Formula  Symmetry  System  Theory  Remark  Highest phonon wavenumber at q = 0 (without LO–TO splitting) [cm⁻¹]
HfMo5  P4/mmm, no. 123  -  DFT (PBEsol)  without LO-TO splitting  271
NbTiPtSe6  P3m1  -  rVV10  without LO-TO splitting  279
Y3Ru2Au  P4/mmm  -1.5% uniaxial strain along [100]  DFT (r2SCAN)  without LO-TO splitting  211
AlTe  Fm-3m  +1.5% uniaxial strain along [001], other dimensions held  DFT (PBEsol)  without LO-TO splitting  155
Al2PAs  Pmn21  -  DFT (PBEsol)  without LO-TO splitting  426
YGaAl2N4  Pmm2  +3.6% uniaxial strain along [010], other dimensions held  DFT (r2SCAN)  without LO-TO splitting  695
AlAs2Ga2P  P3m1, no. 156  -  GFN1-xTB (tight binding)  without LO-TO splitting  363
CGe3  P3m1, no. 156  -  DFT (PBEsol)  without LO-TO splitting  604